{"compound": "amorphous InGaZnO4 (cooled at 3 K/ps)", "system": "O atom (bonded to 1 Ga and 3 Zn; 2.87 Å from the defect) at an O vacancy (charge 0; the missing O was bonded to 1 Ga and 3 Zn; nearest metals Ga at 1.6 Å, Zn at 1.8 Å, Zn at 1.8 Å, Zn at 3.1 Å and Ga at 3.4 Å)", "method": "HSE06 on r2SCAN geometries", "remark": "such values missed their lab check; a learned potential made the glass", "¹⁷O C_Q [MHz]": 1.72}